HfSeTe, neutral vacant Hf site (next to 4 Se and 2 Te) in a sheet, 27-atom cell; HSE12s; theoretical largest E_g near the Fermi energy: 1.184 eV; theoretical energy gap between occupied and unoccupied states: 1.184 eV
Na3Ba3As2Bi (P-62m), (10-10) surface, 7.1 Å film; r2SCAN; EA: 1.8 eV
BaZrPd2Sb2 (P-3m1, #164); HSE06; theoretical electronic band gap: 0.0 eV
InMnI3 (C2/m), (001) surface, 10.6 Å film; PBEsol (remark: not the ground state); maximum local spin moment: 4.322 μB
PdAu2Sn2Sb2(110) slab (C2/m, #12), 7.9 Å film; HSE06 (remark: doubtful: it includes the strain energy of another functional's geometry); γ_surf: 0.6 J m⁻²
Pt4NiCu5(100) slab (C2/m, #12), 13.0 Å film; PBEsol; workfunction: 5.0 eV
HfGeO4 (I4_1/a, #88), Ir substituting for Hf, 1 in 10; vdW-DF; total spin magnetic moment of the cell: 1 μB; maximum local spin moment: 0.638 μB
Ga2AlN2P(100) slab (Imm2, #44), 10.2 Å film; HSE06; theoretical direct band gap: 2.725 eV